Computed values

Within RPBE ΔSCF on r2SCAN+rVV10 geometries, a surface W atom (bonded to 10 W, and to O and C of the adsorbate; 0.1 Å above the adsorbate-free surface's top heavy atom; one of 2 alike) beside reacted CO2 (split into CO (on W) and O (on W)) on bare W(110) (coverage 0.88 per nm²) (remark: its lab check passed, but had no case like this; other products may be lower) is found to have a W 4f7/2 BE (vs. EF, one-point calibration to experiment) of 31.36 eV and a ΔEB(W 4f7/2) relative to the substrate line of -0.03 eV.